First-principles data

## Mg3GeTe4 in I-42m
SevenNet-0 (machine-learned potential) results
isotropic shear modulus μ (Hill approximation): 8.07 GPa
isotropic Young's modulus in the Voigt–Reuss–Hill (VRH) scheme: 22.61 GPa
elastic stiffness coefficient c11: 47.02 GPa
elastic stiffness coefficient c12: 32.96 GPa
elastic stiffness coefficient c13: 33.33 GPa
elastic stiffness coefficient c33: 47.49 GPa

## Ag2PtPd5 in P2/m
PET-OMAD-S (machine-learned potential) results
isotropic shear modulus μ (Hill approximation): 49.75 GPa
isotropic Young's modulus in the Voigt–Reuss–Hill (VRH) scheme: 136.3 GPa
ω_max(Γ) of the simulation cell: 220.3 cm-1
enthalpy of mixing ΔH_mix from the R-3m end members Pt3Ag and Pd3Ag: -11.62 meV per atom
Poisson's ratio from the Hill-averaged bulk and shear moduli: 0.370
isotropic aggregate VP: 4.297 km/s

## K2PF5 in I4mm
SevenNet-l3i5 (machine-learned potential) results
isotropic shear modulus μ (Hill approximation): 9.36 GPa
isotropic Young's modulus in the Voigt–Reuss–Hill (VRH) scheme: 24.30 GPa
elastic stiffness coefficient c11: 35.89 GPa
elastic stiffness coefficient c12: 8.95 GPa
elastic stiffness coefficient c13: 13.63 GPa
elastic stiffness coefficient c33: 36.39 GPa

## CuAgAl2O4 in P-6m2, 1 + 1 superlattice
DFT-PBEsol results
isotropic shear modulus μ (Hill approximation): 70.78 GPa
isotropic Young's modulus in the Voigt–Reuss–Hill (VRH) scheme: 187.3 GPa
ω_max(Γ) of the simulation cell: 809.2 cm-1
Poisson's ratio from the Hill-averaged bulk and shear moduli: 0.323

## Ac2MgO4 in I4/mmm
MACE-MPA-0 (machine-learned potential) results
isotropic shear modulus μ (Hill approximation): 72.84 GPa
isotropic Young's modulus in the Voigt–Reuss–Hill (VRH) scheme: 182.7 GPa
elastic stiffness coefficient c11: 229.8 GPa
elastic stiffness coefficient c12: 53.80 GPa
elastic stiffness coefficient c13: 82.14 GPa
elastic stiffness coefficient c33: 221.1 GPa

## Li4OI2 in I4/mmm
DFT-PBEsol results
isotropic shear modulus μ (Hill approximation): 16.94 GPa
isotropic Young's modulus in the Voigt–Reuss–Hill (VRH) scheme: 41.15 GPa
elastic stiffness coefficient c11: 63.79 GPa
elastic stiffness coefficient c12: 18.68 GPa
elastic stiffness coefficient c13: 15.10 GPa

## Al2GaHf in I4/mmm
PET-OMat-S (machine-learned potential) results
isotropic shear modulus μ (Hill approximation): 70.05 GPa
isotropic Young's modulus in the Voigt–Reuss–Hill (VRH) scheme: 171.8 GPa
elastic stiffness coefficient c11: 167.0 GPa
elastic stiffness coefficient c12: 96.03 GPa
elastic stiffness coefficient c13: 56.66 GPa
elastic stiffness coefficient c33: 189.3 GPa

## ordered Pb2Si0.5Ge2.5 in Cm
PET-OMat-S (machine-learned potential) results
isotropic shear modulus μ (Hill approximation): 19.11 GPa
isotropic Young's modulus in the Voigt–Reuss–Hill (VRH) scheme: 49.46 GPa
Poisson's ratio from the Hill-averaged bulk and shear moduli: 0.294
isotropic aggregate VP: 3.131 km/s
shear sound speed (polycrystalline): 1.691 km/s
elastic-constant Debye temperature TD: 180.2 K

## SrO in P6_3/mmc, relaxed from P63/mmc
PET-OMAD-S (machine-learned potential) results
isotropic shear modulus μ (Hill approximation): 24.61 GPa
isotropic Young's modulus in the Voigt–Reuss–Hill (VRH) scheme: 66.47 GPa
E − E_rocksalt: 69.53 meV per atom
Poisson's ratio from the Hill-averaged bulk and shear moduli: 0.350
expt.: SrO (Fm-3m): Young's modulus = 142.3 GPa (300 K, Hill average of single-crystal elastic constants); SrO (cubic, Fm-3m): Poisson's ratio = 0.21 (polycrystal, 293 K); SrO (rock salt, Fm-3m): shear modulus = 58.72 GPa (single crystal, 300 K, Hill average from single-crystal constants, ultrasonic pulse)

## Li3Sb in Immm
DFT-PBEsol results
isotropic shear modulus μ (Hill approximation): 27.92 GPa
isotropic Young's modulus in the Voigt–Reuss–Hill (VRH) scheme: 65.79 GPa
Poisson's ratio from the Hill-averaged bulk and shear moduli: 0.178
isotropic aggregate VP: 4.538 km/s
shear sound speed (polycrystalline): 2.840 km/s
elastic-constant Debye temperature TD: 361.5 K

## ScPd2InGa2 in P-3m1
PET-OMat-S (machine-learned potential) results
isotropic shear modulus μ (Hill approximation): 22.03 GPa
isotropic Young's modulus in the Voigt–Reuss–Hill (VRH) scheme: 61.05 GPa
elastic stiffness coefficient c11: 157.4 GPa
elastic stiffness coefficient c12: 94.49 GPa
elastic stiffness coefficient c13: 52.75 GPa
elastic stiffness coefficient c33: 114.0 GPa

## Al3P2As in P-4m2
GFN1-xTB (tight binding) results
isotropic shear modulus μ (Hill approximation): 34.82 GPa
isotropic Young's modulus in the Voigt–Reuss–Hill (VRH) scheme: 89.50 GPa
elastic stiffness coefficient c11: 124.1 GPa
elastic stiffness coefficient c12: 30.38 GPa
elastic stiffness coefficient c13: 54.13 GPa
elastic stiffness coefficient c33: 99.72 GPa

## CsCl-type AgSc
PET-OMAD-S (machine-learned potential) results
isotropic shear modulus μ (Hill approximation): 32.17 GPa
isotropic Young's modulus in the Voigt–Reuss–Hill (VRH) scheme: 85.76 GPa
elastic stiffness coefficient c11: 107.4 GPa
elastic stiffness coefficient c12: 74.56 GPa
elastic stiffness coefficient c44: 50.32 GPa
ω_max(Γ) of the simulation cell: 199.5 cm-1

## ordered Sr2ZnSb0.5As0.5Bi in Cm
PET-OMat-S (machine-learned potential) results
isotropic shear modulus μ (Hill approximation): 20.92 GPa
isotropic Young's modulus in the Voigt–Reuss–Hill (VRH) scheme: 51.22 GPa
ω_max(Γ) of the simulation cell: 206.5 cm-1
Poisson's ratio from the Hill-averaged bulk and shear moduli: 0.224
isotropic aggregate VP: 3.272 km/s
shear sound speed (polycrystalline): 1.951 km/s

## ZnSiO3 in R32
rigid-ion Morse (force field) results
isotropic shear modulus μ (Hill approximation): 73.44 GPa
isotropic Young's modulus in the Voigt–Reuss–Hill (VRH) scheme: 198.2 GPa
elastic stiffness coefficient c11: 344.4 GPa
elastic stiffness coefficient c12: 187.5 GPa
elastic stiffness coefficient c13: 110.2 GPa
elastic stiffness coefficient c33: 472.9 GPa

## CuAuTiHf in P4mm
PET-OMat-S (machine-learned potential) results
isotropic shear modulus μ (Hill approximation): 69.22 GPa
isotropic Young's modulus in the Voigt–Reuss–Hill (VRH) scheme: 177.0 GPa
elastic stiffness coefficient c11: 192.5 GPa
elastic stiffness coefficient c12: 106.2 GPa
elastic stiffness coefficient c13: 95.98 GPa
elastic stiffness coefficient c33: 216.7 GPa

## In2MnCr3 in P4mm
MACE-MPA-0 (machine-learned potential) results
isotropic shear modulus μ (Hill approximation): 59.64 GPa
isotropic Young's modulus in the Voigt–Reuss–Hill (VRH) scheme: 145.6 GPa
elastic stiffness coefficient c11: 160.1 GPa
elastic stiffness coefficient c12: 50.08 GPa
elastic stiffness coefficient c13: 61.99 GPa
elastic stiffness coefficient c33: 118.0 GPa

## CaMgSbI in R-3m
PET-OMat-S+D3(BJ) (machine-learned potential) results
isotropic shear modulus μ (Hill approximation): 13.50 GPa
isotropic Young's modulus in the Voigt–Reuss–Hill (VRH) scheme: 34.11 GPa
elastic stiffness coefficient c11: 55.32 GPa
elastic stiffness coefficient c12: 19.79 GPa
elastic stiffness coefficient c13: 12.17 GPa
elastic stiffness coefficient c33: 30.11 GPa

## TiBC in P63/mmc
PET-OMat-S (machine-learned potential) results
isotropic shear modulus μ (Hill approximation): 149.9 GPa
isotropic Young's modulus in the Voigt–Reuss–Hill (VRH) scheme: 371.2 GPa
elastic stiffness coefficient c11: 627.0 GPa
elastic stiffness coefficient c12: 118.9 GPa
elastic stiffness coefficient c13: 185.9 GPa
elastic stiffness coefficient c33: 203.3 GPa

## HfMo5 in P4/mmm
PET-OMat-S (machine-learned potential) results
isotropic shear modulus μ (Hill approximation): 88.41 GPa
isotropic Young's modulus in the Voigt–Reuss–Hill (VRH) scheme: 233.3 GPa
elastic stiffness coefficient c11: 375.1 GPa
elastic stiffness coefficient c12: 144.6 GPa
elastic stiffness coefficient c13: 137.9 GPa
elastic stiffness coefficient c33: 346.9 GPa

## AgLi4NBr2 in R-3m
MACE-MPA-0 (machine-learned potential) results
isotropic shear modulus μ (Hill approximation): 14.89 GPa
isotropic Young's modulus in the Voigt–Reuss–Hill (VRH) scheme: 39.12 GPa
elastic stiffness coefficient c11: 62.17 GPa
elastic stiffness coefficient c12: 25.18 GPa
elastic stiffness coefficient c13: 18.27 GPa
elastic stiffness coefficient c33: 67.51 GPa

## ordered GaP0.8Sb0.2 in Imm2
GFN1-xTB (tight binding) results
isotropic shear modulus μ (Hill approximation): 34.98 GPa
isotropic Young's modulus in the Voigt–Reuss–Hill (VRH) scheme: 89.21 GPa
Poisson's ratio from the Hill-averaged bulk and shear moduli: 0.275
HV (empirical estimate): 5.282 GPa
isotropic aggregate VP: 5.192 km/s
shear sound speed (polycrystalline): 2.892 km/s

## In4N3P in Cm
DFT (r2SCAN) results
isotropic shear modulus μ (Hill approximation): 43.81 GPa
isotropic Young's modulus in the Voigt–Reuss–Hill (VRH) scheme: 115.9 GPa
Poisson's ratio from the Hill-averaged bulk and shear moduli: 0.323
HV (empirical estimate): 6.616 GPa
isotropic aggregate VP: 5.205 km/s
shear sound speed (polycrystalline): 2.662 km/s

## TaNi2Si3 in P-4m2
SevenNet-l3i5 (machine-learned potential) results
isotropic shear modulus μ (Hill approximation): 42.79 GPa
isotropic Young's modulus in the Voigt–Reuss–Hill (VRH) scheme: 119.2 GPa
elastic stiffness coefficient c11: 247.8 GPa
elastic stiffness coefficient c12: 166.8 GPa
elastic stiffness coefficient c13: 150.0 GPa
elastic stiffness coefficient c33: 233.4 GPa

## TiWAl in I4mm
SevenNet-l3i5 (machine-learned potential) results
remark: doubtful: it relaxed to a cell whose proportions differ from the given one's by over 8%
isotropic shear modulus μ (Hill approximation): 50.03 GPa
isotropic Young's modulus in the Voigt–Reuss–Hill (VRH) scheme: 134.7 GPa
elastic stiffness coefficient c11: 173.0 GPa
elastic stiffness coefficient c12: 127.0 GPa
elastic stiffness coefficient c13: 133.4 GPa
elastic stiffness coefficient c33: 187.3 GPa

## Cs2SiCl4Br2 in I4/mmm
DFT-PBEsol results
isotropic shear modulus μ (Hill approximation): 6.14 GPa
isotropic Young's modulus in the Voigt–Reuss–Hill (VRH) scheme: 15.54 GPa
elastic stiffness coefficient c11: 22.33 GPa
elastic stiffness coefficient c12: 5.58 GPa
elastic stiffness coefficient c13: 7.47 GPa

## SiCO4 in C222_1
PET-OMAD-S (machine-learned potential) results
isotropic shear modulus μ (Hill approximation): 64.19 GPa
isotropic Young's modulus in the Voigt–Reuss–Hill (VRH) scheme: 138.4 GPa
ω_max(Γ) of the simulation cell: 1210 cm-1
enthalpy of mixing ΔH_mix from the P41212 end members SiO2 and CO2: 4.653 meV per atom
Poisson's ratio from the Hill-averaged bulk and shear moduli: 0.078
isotropic aggregate VP: 7.025 km/s

## ordered PbS0.25Se0.25Te0.5 in R-3m
DFT (LDA) results
isotropic shear modulus μ (Hill approximation): 32.82 GPa
isotropic Young's modulus in the Voigt–Reuss–Hill (VRH) scheme: 82.11 GPa
elastic stiffness coefficient c11: 97.11 GPa
elastic stiffness coefficient c12: 27.18 GPa
elastic stiffness coefficient c13: 41.72 GPa

## CsGeSbI6 in P312
DFT-PBEsol results
isotropic shear modulus μ (Hill approximation): 3.46 GPa
isotropic Young's modulus in the Voigt–Reuss–Hill (VRH) scheme: 9.29 GPa
elastic stiffness coefficient c11: 17.37 GPa
elastic stiffness coefficient c12: 8.61 GPa
elastic stiffness coefficient c13: 7.87 GPa

## RbSnSb in R3m
DFT-PBEsol results
isotropic shear modulus μ (Hill approximation): 14.08 GPa
isotropic Young's modulus in the Voigt–Reuss–Hill (VRH) scheme: 35.11 GPa
elastic stiffness coefficient c11: 45.29 GPa
elastic stiffness coefficient c12: 14.72 GPa
elastic stiffness coefficient c13: 12.14 GPa

## ordered P2Se0.25S0.75 in P1
rVV10 results
isotropic shear modulus μ (Hill approximation): 16.81 GPa
isotropic Young's modulus in the Voigt–Reuss–Hill (VRH) scheme: 41.03 GPa
ω_max(Γ) of the simulation cell: 493.4 cm-1
enthalpy of mixing ΔH_mix from the C2/m end members P2Se and P2S: 0.332 meV per atom
Poisson's ratio from the Hill-averaged bulk and shear moduli: 0.220

## GaPdMg4 in I422
PET-OMat-S (machine-learned potential) results
isotropic shear modulus μ (Hill approximation): 22.84 GPa
isotropic Young's modulus in the Voigt–Reuss–Hill (VRH) scheme: 60.32 GPa
elastic stiffness coefficient c11: 75.13 GPa
elastic stiffness coefficient c12: 60.53 GPa
elastic stiffness coefficient c13: 33.09 GPa
elastic stiffness coefficient c33: 101.1 GPa